Calculated properties

Within r2SCAN meta-GGA, orthorhombic Li$_3$Cd$_2$NbO$_6$ in Fddd is found to have a heat of formation of -2.09 eV/atom.
Cs2Ba2HfNb2O10 in I4/mmm was studied in r2SCAN meta-GGA, where its heat of formation equals -3.07 eV/atom.